Simulation summary

Task: estimate the r2SCAN+rVV10 result for TlYMgCl6 (space group P-31c, no. 163).
Answer: hole effective mass mh* in the (001) plane 1.2 m0 and hole effective mass along c 0.71 m0

Q: What does r2SCAN meta-GGA give for LiLaOTe (space group P4/nmm, no. 129)?
A: The hole effective mass mh* in the (001) plane is 0.45 m0 and the hole effective mass along c is 1.7 m0.

Task: estimate the r2SCAN+rVV10 result for C12H16Cl2CuN4O2 (space group P-1).
Answer: effective hole mass along a direction 15 degrees from the crystallographic b axis 8.5 m0 and hole effective mass at 16° from the normal to the bc plane 14 m0

Q: What does r2SCAN meta-GGA give for GdCuO2 (space group P63/mmc, no. 194)?
A: The hole effective mass mh* in the (001) plane is 4.4 m0 and the hole effective mass along c is 9.9 m0.

Q: What does r2SCAN+rVV10 give for C18H18BNO (space group P-1, no. 2)?
A: The hole effective mass mh* at 12° to the [110] axis is 11 m0 and the hole effective mass mh* at 12° to the [1−10] axis is 13 m0.

Q: What does r2SCAN meta-GGA give for SrIn2SnO6 (space group R3)?
A: The hole effective mass mh* in the (001) plane is 5.6 m0 and the hole effective mass along c is 11 m0.

Task: estimate the r2SCAN+rVV10 result for Cu2BeSnTe4 (space group I-4, no. 82).
Answer: hole effective mass mh* in the (001) plane 0.41 m0 and hole effective mass along c 0.43 m0

Task: estimate the r2SCAN+U result for LiMnO(PO4) (space group P-1, no. 2).
Answer: m* of holes at 2° from the c-axis 1.4 m0 and hole effective mass mh* at 25° to the [110] axis 21 m0